Simulation summary

- HfIr in P21/m: DFT (r2SCAN) mean atoms-in-molecules (AIM) basin volume for Hf 12.6 Å³, mean atoms-in-molecules (AIM) basin volume for Ir 22.6 Å³
- O₁₂SrW₄ in Im3̄m, cubic: r2SCAN+U mean atoms-in-molecules (AIM) basin volume for Sr 14.5 Å³, mean atoms-in-molecules (AIM) basin volume for W 9.0 Å³, mean atoms-in-molecules (AIM) basin volume for O 14.1 Å³
- As₂K₃Tl in Ibam, orthorhombic: r2SCAN+rVV10 mean atoms-in-molecules (AIM) basin volume for K 25.2 Å³, mean atoms-in-molecules (AIM) basin volume for Tl 26.9 Å³, mean atoms-in-molecules (AIM) basin volume for As 49.7 Å³
- Fe₃Li₄O₁₆Sn₂V₃ in P1, triclinic: r2SCAN+U mean atoms-in-molecules (AIM) basin volume for Li 3.0 Å³, mean atoms-in-molecules (AIM) basin volume for Fe 7.6 Å³, mean atoms-in-molecules (AIM) basin volume for Sn 10.2 Å³, mean atoms-in-molecules (AIM) basin volume for V 7.2 Å³, mean atoms-in-molecules (AIM) basin volume for O 13.5 Å³